C2N2O (Pbca) by rVV10 → orientationally averaged effective hole mass (harmonic average) 2.394 m_e
LiAlO2 (P63/mmc), at 12 GPa by GLLB-SC → electron effective mass m* 0.59 m_e
CoRh6Ag (P4/mmm) by DFT-r2SCAN (remark: not the ground state; doubtful) → mean atomic volume 14 A^3/atom
ordered Cd0.8Zn0.2S (R3m), +2.4% (0001) biaxial strain by DFT-HSE06 → calculated smallest valence-to-conduction band gap at the same k-point 2.127 eV
Pb4SnS3Se2 (I4/mmm), at a pressure of 1 GPa by DFT (LDA) → calculated energy gap 0.0 eV
Ti4W5 (I4/mmm) by MACE-MPA-0 (machine-learned potential) → Voigt–Reuss–Hill shear modulus 64.20 GPa, VRH Young's modulus 173.7 GPa, single-crystal elastic constant C11 293.9 GPa, single-crystal elastic constant C12 155.3 GPa, single-crystal elastic constant C13 138.0 GPa, single-crystal elastic constant C33 320.7 GPa
Ni7Ir (P4/mmm) by DFT-r2SCAN → DOS within ~0.2 eV of EF 1.199 states/eV per atom, DOS spin polarization near EF -65.19 %, highest spin moment of any atom 0.810 μB
Sb3AsTe3 (R-3m) by rev-vdW-DF2 → formation energy per atom -0.1 eV/atom